formula; symmetry; system; functional; remark; result
GaAuSc (11-20) surface; P6_3/mmc, No. 194; 6.6 Å film; PBEsol; doubtful; density of electronic states g(E) within roughly 0.2 eV on either side of the Fermi level 0.853 states/eV per atom
SnNiY (10-10) surface; P-62m, No. 189; 6.2 Å film; optPBE-vdW; -; density of electronic states g(E) within roughly 0.2 eV on either side of the Fermi level 0.838 states/eV per atom
Nb2Pt3; Immm; (001) surface, 7.1 Å film; r2SCAN+SOC; -; density of electronic states g(E) within roughly 0.2 eV on either side of the Fermi level 1.400 states/eV per atom
Cu5Ta (110) surface; P4/mmm, No. 123; 7.7 Å film; optPBE-vdW; -; density of electronic states g(E) within roughly 0.2 eV on either side of the Fermi level 0.596 states/eV per atom
TlVF2; -; (11-20) surface slab, about 10 Å thick (on the ordered crystal's own axes); WC; -; "density of electronic states g(E) within roughly 0.2 eV on either side of the Fermi level 0.366 states/eV per atom; spin polarization P close to the Fermi level 58.97 %; largest on-site spin moment 2.958 μB"
SrRu2SiP; I4mm; (100) surface, 4.1 Å film; r2SCAN; -; density of electronic states g(E) within roughly 0.2 eV on either side of the Fermi level 0.619 states/eV per atom
delta′-dititanium nitride (101) surface; I4_1/amd, No. 141; 7.4 Å film; HSE06; -; density of electronic states g(E) within roughly 0.2 eV on either side of the Fermi level 0.481 states/eV per atom
PdNi3In6; P3m1; (11-20) surface, 8.8 Å film; HSE06; doubtful; density of electronic states g(E) within roughly 0.2 eV on either side of the Fermi level 0.327 states/eV per atom
Sc3Ru2Ir; -; (10-10) film, about 8 Å thick ({211} on the underlying cubic axes), with Pt for the outermost Ir; MS-PBEl; -; density of electronic states g(E) within roughly 0.2 eV on either side of the Fermi level 0.550 states/eV per atom
RhMo; P4/mmm, No. 123; -; PBEsol; -; "density of electronic states g(E) within roughly 0.2 eV on either side of the Fermi level 0.519 states/eV per atom; ⟨vF⟩ 7.232 10⁵ m/s"
AgAu4Ni (110) surface; P4/mmm, No. 123; 8.1 Å film; r2SCAN+rVV10; -; density of electronic states g(E) within roughly 0.2 eV on either side of the Fermi level 0.682 states/eV per atom
LaSc2Ga2; I4/mmm; -; HSE06; -; density of electronic states g(E) within roughly 0.2 eV on either side of the Fermi level 0.506 states/eV per atom
NiCoFe3 (110) surface; P4mm, No. 99; 6.9 Å film; HISS; -; "density of electronic states g(E) within roughly 0.2 eV on either side of the Fermi level 0.168 states/eV per atom; spin polarization P close to the Fermi level 17.88 %; largest on-site spin moment 3.394 μB"
MoCoNi2; Cmcm; -; TM; -; density of electronic states g(E) within roughly 0.2 eV on either side of the Fermi level 0.878 states/eV per atom
Ga-III; I4/mmm; -; HSE06; -; "density of electronic states g(E) within roughly 0.2 eV on either side of the Fermi level 0.317 states/eV per atom; ⟨vF⟩ 19.46 10⁵ m/s"
V2ScB6 (10-10) surface; P6/mmm, No. 191; 18.1 Å film; r2SCAN; -; density of electronic states g(E) within roughly 0.2 eV on either side of the Fermi level 0.273 states/eV per atom
Ca2Cr3O8; C2/m; (110) surface, 5.1 Å film; HSE06; doubtful: the run may have ended in a false, metastable or unconverged electronic or spin state; density of electronic states g(E) within roughly 0.2 eV on either side of the Fermi level 0.250 states/eV per atom
NiPt2Ru3; Cm, No. 8; -; HSE06; -; density of electronic states g(E) within roughly 0.2 eV on either side of the Fermi level 0.792 states/eV per atom
Ti6C3O2 (110) surface; C2/m, No. 12; 4.3 Å film; TM; -; density of electronic states g(E) within roughly 0.2 eV on either side of the Fermi level 0.795 states/eV per atom
GaMn3; -; (10-10) surface slab, about 9 Å thick, with Zn for the outermost Ga; HSE06; doubtful: the cells may be in different spin or electronic states, so their differences needn't come from the stated change; "density of electronic states g(E) within roughly 0.2 eV on either side of the Fermi level 0.408 states/eV per atom; spin polarization P close to the Fermi level -20.64 %"
Pd5Pt; C2/m, No. 12; -; HSE06; -; density of electronic states g(E) within roughly 0.2 eV on either side of the Fermi level 1.353 states/eV per atom
Zn2Au2Pd5 (100) surface; C2/m, No. 12; 11.2 Å film; HSE06; -; density of electronic states g(E) within roughly 0.2 eV on either side of the Fermi level 0.277 states/eV per atom
NiCo2Te6; P-31m, No. 162; -; MS1; doubtful: the k-mesh, or the interpolation on it, may be too coarse; density of electronic states g(E) within roughly 0.2 eV on either side of the Fermi level 0.387 states/eV per atom
GaInCa3 (001) surface; Cmcm, No. 63; 5.3 Å film; HSE06; -; density of electronic states g(E) within roughly 0.2 eV on either side of the Fermi level 0.470 states/eV per atom